Computed values

According to Tersoff (force field), zinc-blende SiGe (F4̄3m) (ε_biax = -2.25% in the (001) plane, all other strains zero) has a total energy per atom referenced to zero strain of 14.18 meV atom⁻¹ and a mean in-plane stress (negative in compression) of -4.979 GPa.
At the PBEsol level, BaSrHg₁₀ (P6/mmm) (with the lattice vectors of BaSrAu₁₀) shows a mean nearest-neighbor separation of 2.881 Å and a d_avg (Hg site to first-shell neighbours) of 2.813 Å.
According to PBE, wurtzite GaN (P6₃mc) ((0001)-plane biaxial strain: +1%) has a total energy per atom referenced to zero strain of 2.918 meV atom⁻¹ and a mean in-plane stress (negative in compression) of 3.842 GPa.
At the MACE-MPA-0 (machine-learned potential) level, Mn₂AuIn (P4/mmm) ((110)-plane biaxial strain: -1%) shows a cell volume per atom of 16.9 A^3/atom.
At the SevenNet-l3i5 (machine-learned potential) level, K₂SbNbO₆ (Pm) shows a lowest ω_opt(Γ) (< 0 if imaginary) of 111.0 cm^-1.
According to PBE, K₂Ca₂AsSb (P4mm) has a cell volume per atom of 36.8 A^3/atom.
According to PBE, MoW (Pm3̄m) (with the lattice vectors of NbW) has a computed bandgap energy of 0.00 eV.
At the GFN1-xTB (tight binding) level, Ga₄AlAs₅ (Cm) (under uniaxial strain of -2% in the [010] direction) shows a cell volume per atom of 23.3 A^3/atom.